{"compound": "C on Si's site near the interface of nitrided SiO2 on the polar faces of 4H-SiC", "system": "1.1 Å into the 4H-SiC from interface 2, the C face, (000-1), of 4H-SiC against nitrided SiO2, at a site bonded to 2 C + 2 N", "method": "HSE06", "remark": "one site in one model; one charge is only metastable; this method missed its lab check", "transition level above valence band of 4H-SiC (-2/-3) [eV]": 4.13, "transition level below conduction band of 4H-SiC (-2/-3) [eV]": -1.00, "transition level above valence band of amorphous SiO2 (-2/-3) [eV]": 6.41, "transition level below conduction band of amorphous SiO2 (-2/-3) [eV]": 1.06}